Simulation summary

tetragonal (P42/nmc) Hf0.5Zr0.5O2 doped with 12.5 at.% Ti (cation basis), lattice-matched to the polar phase's (001) plane under -2% biaxial strain, own minimum-energy orientation, cation disorder from a single Hf14Zr14Ti4O64 SQS / r2SCAN+rVV10 (remark: the tetragonal cell is distorted, and is tetragonal only on average) / Bader charge of Ti (average) 2.34 e / Bader charge of Hf (average) 2.73 e / Bader charge of Zr (average) 2.69 e / Bader charge of O (average) -1.33 e
titanium-doped Hf0.75Zr0.25O2, monoclinic P21/c polymorph, 3.12% cation-site doping, fully relaxed Hf23Zr8TiO64 supercell, one special quasi-random structure / r2SCAN+rVV10 / Bader charge of Ti (average) 2.35 e / Bader charge of Hf (average) 2.72 e / Bader charge of Zr (average) 2.68 e / Bader charge of O (average) -1.35 e